First-principles data

crystal & symmetry & system & theory & remark & result \\
\hline
Al2Mo3O12 & Pbcn & Nb on Mo's site, site 8d at 0.15 0.1 0.38, in the growth that favours it most & r²SCAN with HSE06 band edges & - & E_f(q = 0, E_F = E_VBM) 2.41 eV; E_f(q = -1, E_F = E_VBM) 4.28 eV \\
luzonite AlGa3As4 & - & aluminum monovacancy (VAl), growth conditions giving the lowest defect formation energy & r²SCAN with HSE06 band edges & - & E_f(q = +3, E_F = E_VBM) 1.95 eV; E_f(q = +2, E_F = E_VBM) 2.33 eV; E_f(q = +1, E_F = E_VBM) 2.47 eV; E_f(q = -3, E_F = E_VBM) 4.95 eV \\
GaLu5S9 & P-1, #2 & manganese substituting for gallium (MnGa), growth conditions giving the lowest defect formation energy & r²SCAN with HSE06 band edges & - & E_f(q = +2, E_F = E_VBM) 0.49 eV; E_f(q = +1, E_F = E_VBM) 0.47 eV; E_f(q = 0, E_F = E_VBM) 0.95 eV \\
YSr2SbO6 & P21/c, #14 & tungsten substituting for antimony (WSb), growth conditions giving the lowest defect formation energy & r²SCAN with HSE06 band edges & further charges may be stable & E_f(q = +1, E_F = E_VBM) -3.34 eV; E_f(q = 0, E_F = E_VBM) 0.97 eV; E_f(q = -1, E_F = E_VBM) 5.83 eV \\
Sc5YN6 & C2/m, #12 & antisite scandium on the yttrium sublattice (ScY), growth conditions giving the lowest defect formation energy & r²SCAN with HSE06 band edges & Its formation energy is below zero at every Fermi level, so either the crystal takes up this defect in bulk, or a competing phase that would limit it isn't listed & E_f(q = 0, E_F = E_VBM) -0.34 eV \\
indium gallium zinc oxide & R3m, #160 & tungsten substituting for zinc (WZn), growth conditions giving the lowest defect formation energy & r²SCAN with HSE06 band edges & further charges may be stable & E_f(q = +4, E_F = E_VBM) -8.76 eV; E_f(q = +3, E_F = E_VBM) -6.52 eV \\
Ba2NH & R-3m & interstitial N, in the growth that favours it most & r²SCAN with HSE06 band edges & further charges may be stable & E_f(q = +3, E_F = E_VBM) -1.28 eV; E_f(q = +2, E_F = E_VBM) -1.01 eV; E_f(q = +1, E_F = E_VBM) -0.54 eV; E_f(q = 0, E_F = E_VBM) 0.49 eV; E_f(q = -1, E_F = E_VBM) 1.50 eV \\
rubidium tungstate & C2/m, #12 & cobalt substituting for tungsten (CoW), growth conditions giving the lowest defect formation energy & r²SCAN with HSE06 band edges & - & E_f(q = +1, E_F = E_VBM) 0.28 eV; E_f(q = 0, E_F = E_VBM) 1.69 eV; E_f(q = -1, E_F = E_VBM) 5.01 eV; E_f(q = -2, E_F = E_VBM) 9.77 eV; E_f(q = -3, E_F = E_VBM) 16.91 eV \\
Ba2OTe & P4/nmm, #129 & antisite oxygen on the tellurium sublattice (OTe), growth conditions giving the lowest defect formation energy & r²SCAN+rVV10 with HSE06 band edges & - & E_f(q = +1, E_F = E_VBM) 1.51 eV; E_f(q = 0, E_F = E_VBM) 1.82 eV; E_f(q = -1, E_F = E_VBM) 4.73 eV; E_f(q = -2, E_F = E_VBM) 7.90 eV \\
β-strontium imide & - & oxygen substituting for nitrogen (ON), growth conditions giving the lowest defect formation energy & r²SCAN with HSE06 band edges & - & E_f(q = +1, E_F = E_VBM) -0.40 eV \\
BaZn2O3 & Immm & interstitial Zn, in the growth that favours it most & r²SCAN with HSE06 band edges & - & E_f(q = +2, E_F = E_VBM) -0.77 eV \\
V2O9Se2 & P21/c, #14 & niobium substituting for vanadium (Nb_V), 4e (0.39, 0.13, 0.63), under optimal growth conditions for forming this defect & r²SCAN+rVV10 with HSE06 band edges & - & E_f(q = 0, E_F = E_VBM) 0.40 eV \\
Ti2PtBa4O10 & Cmce, #64 & lanthanum substituting for barium (LaBa), Wyckoff position 8f (0, 0.03, 0.36), at the chemical potential limit most favorable to the defect & r²SCAN with HSE06 band edges & - & E_f(q = +1, E_F = E_VBM) -1.06 eV; E_f(q = 0, E_F = E_VBM) 1.73 eV; E_f(q = -1, E_F = E_VBM) 4.23 eV \\
calcium magnesium silicide & Pnma, #62 & calcium self-interstitial (Ca_i), growth conditions giving the lowest defect formation energy & r²SCAN with HSE06 band edges & further charges may be stable & E_f(q = +2, E_F = E_VBM) 2.81 eV; E_f(q = +1, E_F = E_VBM) 3.05 eV; E_f(q = 0, E_F = E_VBM) 3.33 eV \\
CaBa2C6O6N6 & R-3, #148 & antisite oxygen on the nitrogen sublattice (ON), assuming phase equilibrium with the bulk decomposition products & r²SCAN with HSE06 band edges & - & E_f(q = +1, E_F = E_VBM) -1.44 eV \\
tricadmium silicate & P4/nmm, #129 & arsenic substituting for silicon (AsSi), growth conditions giving the lowest defect formation energy & r²SCAN with HSE06 band edges & - & E_f(q = 0, E_F = E_VBM) 0.37 eV \\